{"compound": "monoclinic Ni2Rh4IrPt2", "space_group": "C2/m", "method": "r²SCAN", "field gradient's asymmetry (Ni)": 0.08, "field gradient Vzz (Ir) [×10²¹ V/m²]": -5.37, "field gradient's asymmetry (Ir)": 0.82}
{"compound": "BaCo0.75Mg0.25F4", "space_group": "Cc", "system": "configurationally random alloy", "method": "r2SCAN+U", "mixing energy [meV/atom]": 0.4, "interaction parameter [eV per shared site]": 0.014, "net spin moment [μB/atom]": 0.00, "density [g/cm³]": 4.92, "volume above Vegard's law [%]": 0.0}
{"compound": "9R-BaRhO3", "method": "HSE", "calculated band gap [eV]": 0.66}
{"compound": "Sr2TiIrO6", "space_group": "C2/m", "method": "r²SCAN", "Curie temperature [K]": 202, "mean field temperature [K]": 310, "Curie Weiss temperature [K]": 310, "magnon bandwidth [meV]": 236}
{"compound": "hexagonal MgZrAu", "space_group": "P63/mmc", "method": "r²SCAN", "quadrupole coupling size (Zr) [MHz]": 0.904, "highest NQR line (Zr) [MHz]": 0.271, "field gradient Vzz (Au) [×10²¹ V/m²]": -3.20, "field gradient's asymmetry (Au)": 0.00, "quadrupole coupling size (Au) [MHz]": 42.3, "highest NQR line (Au) [MHz]": 21.2}
{"compound": "monoclinic BaCaP4O12", "space_group": "P21/c", "system": "at 300 kelvin", "method": "r²SCAN", "median speed (heat carriers along the best direction) [km/s]": 1.4, "median lifetime (heat carriers along the best direction) [ps]": 4.4}
{"compound": "orthorhombic CaAg2SiSe4", "space_group": "I222", "system": "P_Si", "method": "HSE", "transition level above valence band (+1/-1) [eV]": 0.23, "transition level below conduction band (+1/-1) [eV]": 0.57}
{"compound": "orthorhombic Mg3WN4", "space_group": "Pmn21", "system": "W_N, 2a site (0, 0.83, 0.14), most favorable growth conditions for the defect", "method": "r2SCAN with HSE06 band edges", "remark": "further charges may be stable", "formation energy with Fermi level at valence band top (charge +2) [eV]": 2.54}